First-principles data

formula & symmetry & case & theory & result & observed \\
\hline
AgHg2AlTe4 & #121 & - & HSE06 & calculated band-gap energy 0.95 eV & - \\
Ca3NiIn3Ge2 & #189 & (10-10) slab, 12.6 Å thick layer & r2SCAN+rVV10 & electron work function 3.30 eV & - \\
CaZnGe & #194 & (11-20) slab, 6.4 Å thick layer & HSE12 & DOS near EF (about ±0.2 eV) 0.163 states/eV per atom & - \\
FrHPo & #38 & (010) slab, 6.2 Å thick layer & r2SCAN & electron work function 2.15 eV & - \\
cadmium pyroborate (Cd2B2O5) & #2 & Al on the Cd site (site 2 of 2), substitution level 1/8 & r2SCAN & a-axis length 3.438 Å; lattice constant b 6.350 Å; cell parameter along the c axis 9.845 Å; mean dopant–neighbour distance over the 6 closest atoms 2.015 Å; ΔV/V (per-atom volumes) -2.097 % & - \\
silicon diselenide (SiSe2) & #14 & - & r2SCAN+rVV10 & calculated max. energy gap near EF 2.644 eV; calculated energy gap between occupied and unoccupied states 2.644 eV & SiSe2 (phase not stated): band gap 2.4 eV \\
Ag2In5Sn & #8 & - & PBEsol & bulk modulus 49 GPa & - \\
Zr5Ti3N8 & #10 & neutral Ti on the Zr site (site 3 of 3), 32 atoms per supercell & r2SCAN+SOC & DOS near EF (about ±0.4 eV) 0.388 states/eV per atom & - \\